First-principles data

crystal; symmetry; system; method; remark; result
Cu6Sn; R-3m; +1.5% biaxial strain parallel to (10-10); DFT (PBEsol); -; "mean density of states in a window of roughly ±0.2 eV centred on E_F 0.297 states/eV per atom; strain energy E_s 1.499 meV per atom; mean in-plane stress σ_∥ (positive = tensile) 0.948 GPa"
Hf3PdCoNiAl3; P-6; -; BEEF-vdW; -; mean density of states in a window of roughly ±0.2 eV centred on E_F 0.432 states/eV per atom
Mg2AuCu3; R-3m; -; EAM (force field); doubtful: it relaxed to a cell whose proportions differ from the given one's by over 8%; "G_Hill 32.48 GPa; E_Hill 88.08 GPa; elastic tensor component C11 135.8 GPa; elastic tensor component C12 74.95 GPa; elastic tensor component C13 83.11 GPa; elastic tensor component C33 172.0 GPa"
NbWPtCu; Pmm2; at p = 8 GPa; HSE06 hybrid DFT; -; calculated band-gap energy 0.0 eV
Ba3FeSn2O9; P-3m1; under uniaxial strain of -1.6% in the [11-20] direction; r2SCAN meta-GGA; -; average lateral strain 0.535 %
V5RhCd2; P-4m2; -; MACE-MPA-0 (machine-learned potential); -; atomic volume 15 Å3/atom
ZrCuAl; Imma; -; HISS; -; "mean density of states in a window of roughly ±0.2 eV centred on E_F 0.364 states/eV per atom; degree of spin polarisation around E_F 1.01 %; G_Hill 83.20 GPa; E_Hill 203.9 GPa; largest local magnetic moment (spin contribution) 0.847 Bohr magnetons; Poisson's ratio ν_H in the Hill approximation 0.226"
TaTiPt2; P4/mmm; -; r2SCAN meta-GGA; -; ΔH_f -0.7 eV per atom